With MACE-MPA-0 (machine-learned potential), we obtain for orthorhombic SrPbHf2O6 [Pmm2] a lowest optical phonon frequency at Γ (imaginary shown as negative) of 38.17 cm⁻¹.
Calculations on trigonal Ga3AlP4 [P3m1] with MACE-MPA-0 (machine-learned potential) yield a lowest optical phonon frequency at Γ (imaginary shown as negative) of 65.84 cm⁻¹.